Calculated properties

| Compound | Space group | Case | Functional | Remark | Result |
|---|---|---|---|---|---|
| ordered MoSi$_{0.5}$Ge$_{1.5}$ | No. 8 | (010) face, 9.8 Å film | HSE06 | - | work function 4.7 eV |
| Sn2SSe3 | P3m1 | Al substituting for Sn (site 1 of 4), 1 in 12 | r2SCAN+D3(BJ) | - | lattice constant a 3.782 Å; lattice constant c 23.87 Å; mean distance from the doped site to its 6 nearest neighbours 2.530 Å; change in volume per atom -3.145 % |
| Au$_5$Sb$_3$ | No. 25 | lead substitutional on antimony (Pb$_\text{Sb}$) (site 1 of 3), 1 in 12 | vdW-DF3-opt2 | doubtful | density of states within about 0.4 eV of the Fermi level 0.370 states/eV per atom |
| MnAu$_5$Zn$_2$ | No. 55 | neutral manganese vacancy (V$_\text{Mn}$), 32-atom cell | PBEsol+DMFT | - | largest lasting moment of a d shell in the paramagnet 3.766 μB; largest instantaneous moment of a d shell 3.863 μB |
| Nb$_3$SBr$_7$ | No. 156 | two-dimensional crystal, 1 layer | HSE06+D3(BJ) | doubtful | ionization potential 6.5 eV |
| LaGaAl | No. 194 | lead substitutional on gallium (Pb$_\text{Ga}$), 1 in 8 | PBEsol | - | substitution energy 0.4 eV |
| AlB2-type TaB2 | P6/mmm | - | r2SCAN | - | density of states within about 0.2 eV of the Fermi level 0.323 states/eV per atom; mean Fermi velocity 9.092 10⁵ m/s |
| MgSnGe$_2$O$_6$ | No. 146 | two-dimensional crystal, 1 layer | HISS | - | computed smallest direct gap 5.552 eV |
| PbSnS2 | C2/m | (010) surface, 8.2 Å film | HISS+SOC | doubtful: it includes the strain energy of another functional's geometry | surface energy 0.1 J/m² |
| ZrTaW$_2$C$_4$ | No. 11 | - | HSE12s | - | density of states within about 0.4 eV of the Fermi level 0.190 states/eV per atom |
| Ca$_4$GeS$_5$ | - | (100) slab, about 9 Å thick (on the ordered crystal's own axes), with Cd for the outermost Ca | HSE06 | - | computed smallest direct gap 2.787 eV |
| Rh2Pt | P-3m1 | neutral Pt vacancy, 27-atom cell | r2SCAN | - | mean outward shift of the defect site's first shell of neighbours -0.062 Å; largest shift of a host atom 0.084 Å |
| BaSbAsO$_6$ | No. 149 | (11$\bar{2}$0) face, 5.1 Å film | LDA | - | electron affinity 4.4 eV |
| HfTiRu$_6$C | No. 216 | - | r2SCAN | - | density of states within about 0.4 eV of the Fermi level 0.923 states/eV per atom; energy of mixing from Hf2Ru6C and Ti2Ru6C in the Fm-3m structure 9.628 meV/atom |
| CaMnF$_6$ | No. 225 | - | PBEsol | - | largest spin moment on one atom 2.667 μB |
| Nb$_4$B$_2$SnAs | No. 187 | (11$\bar{2}$0) face, 8.3 Å film | PBEsol | - | computed band gap 0.0 eV |
| NaAlPb$_2$O$_6$ | No. 146 | - | HLE17 | - | computed widest gap near the Fermi level 0.960 eV; computed gap between filled and empty levels 0.960 eV |
| BaLa$_3$TeS$_3$ | No. 74 | - | PBEsol | - | density 5.718 g/cm³; mean distance to the nearest neighbour 2.999 Å; lattice constant a 8.583 Å; lattice constant b 12.16 Å; lattice constant c 8.660 Å; mean distance from Te to its 6 nearest neighbours 3.046 Å |
| KNaHg2Br6 | R-3 | (11-20) surface, 14.2 Å film | r2SCAN | - | electron affinity 4.1 eV |
| Sr$_2$IrPt$_3$Ge$_4$ | No. 115 | neutral interstitial strontium (Sr$_\text{i}$), 30-atom cell | HSE12s | - | density of states within about 0.4 eV of the Fermi level 0.297 states/eV per atom |
| B2 TiRu | Pm-3m | Cd substituting for Ru, 1 in 16 | r2SCAN+SOC | - | density of states within about 0.4 eV of the Fermi level 0.334 states/eV per atom |
| AsP | No. 10 | two-dimensional crystal, 3 layers | rVV10 | - | mean distance to the nearest neighbour 2.345 Å; height between the outermost atoms 9.563 Å; mean spacing of the layers 4.067 Å |
| Mg$_6$VFeO$_8$ | No. 123 | neutral oxygen vacancy (Vac$_\text{O}$) (next to 2 Fe and 4 Mg), 32-atom cell, from the pure elements | r2SCAN | doubtful: the reference from which the result counts may be unsound | formation energy 5.7 eV |
| ordered Mg$_{0.5}$Hg$_{4.5}$BeS$_3$Te$_3$ | No. 8 | - | r2SCAN | - | density 6.897 g/cm³; mean distance to the nearest neighbour 2.488 Å; lattice constant a 7.459 Å; lattice constant b 12.91 Å; lattice constant c 14.24 Å; β of the conventional cell 100.0 ° |
| ordered SnS$_{0.25}$Se$_{1.75}$ | No. 8 | two-dimensional crystal, 2 layers | r2SCAN+D3(BJ) | doubtful | mean electron effective mass 0.33 electron masses |
| ScZrIn | No. 107 | (100) face, 4.9 Å film | r2SCAN | - | mean distance to the nearest neighbour 3.000 Å; distance between the film's outermost nuclei 3.504 Å; shortest distance between two atoms 2.809 Å |
| La2AgAuSi2 | C2/m | - | HSE06 | - | formation energy -0.8 eV per atom |
| ordered TaSnS$_{3.5}$Se$_{0.5}$ | No. 156 | neutral sulfur-on-tin antisite (S$_\text{Sn}$) (site 2 of 2), 48-atom cell, from the pure elements | SevenNet-l3i5 (machine-learned potential) | doubtful: it includes the strain energy of another functional's geometry | formation energy 3.2 eV |
| Ca$_2$PtAu | No. 38 | (010) face, 7.8 Å film | MS-PBEl | - | work function 2.9 eV |
| LuCuAs$_2$ | No. 129 | - | HSE03 | - | density of states within about 0.2 eV of the Fermi level 0.161 states/eV per atom |
| ordered Hf$_{0.25}$Zr$_{0.75}$SSe | No. 1 | neutral zirconium vacancy (V$_\text{Zr}$) (site 3 of 3), 24-atom cell, from the pure elements | r2SCAN | doubtful: it includes the strain energy of another functional's geometry | formation energy 7.1 eV |
| Ti$_3$Nb$_2$ | No. 139 | neutral hydrogen in an interstitial position (H$_\text{i}$), 25-atom cell | r2SCAN | - | largest shift of a host atom 0.184 Å |